quartz (silicon(IV) oxide) [#154], F–P complex (F<sub>O</sub>–P<sub>Si</sub>), charge +1, spin 1/2, about C1 symmetry, nucleus: O with 2 Si at 1.62 Å, 2.77 Å from the atom with the most spin / DD-PBE0 on HSE06 geometries (remark: this charge is never the stable one) / isotropic ¹⁷O HFCC -61.7 MHz / anisotropic ¹⁷O hyperfine coupling constant b (A∥ = a + 2b) -10.1 MHz / ¹⁷O NQCC -5.31 MHz / Voronoi atomic spin population ρ 0.077 electrons